Computed values

Compound, Space group, Functional, Result
orthorhombic MgGaBO4, Cmcm, r²SCAN shifted to the HSE06 gap, refractive index at 589 nm for light polarized along a 1.72; refractive index along the b axis at 589 nm 1.79; refractive index n in the crystallographic c direction at λ = 589 nm 1.81
Cs2RbSn2F7, C2/m, r²SCAN shifted to the HSE06 gap, refractive index at 589 nm in a direction 3° from the a axis 1.62; refractive index along the b axis at 589 nm 1.67; refractive index at 589 nm nearly normal to the ab plane 1.67